Calculated properties

| formula | case | functional | length of the shortest titanium–oxygen bond [angstrom] | longest Ti–O bond length [angstrom] | height along the surface normal, measured from the adsorbate-free slab's topmost heavy atom [angstrom] |
|---|---|---|---|---|---|
| adsorbate-free Cu (111) facet | Ti atom (bonded to 4 O) of intact adsorbed Ti(OiPr)4, adsorption density 0.67 nm⁻² | r2SCAN+rVV10 | 1.77 | 1.84 | 2.9 |